Calculated properties

PBEsol on HSE06 geometries gives Ni<sub>La</sub> in hexagonal La<sub>2</sub>O<sub>3</sub> (charge state -2, total spin 1/2, approximate point group C1) a spin population summed over all La atoms of -0.01 electrons, a spin population summed over all Ni atoms of 0.86 electrons and a spin population summed over all O atoms of 0.15 electrons.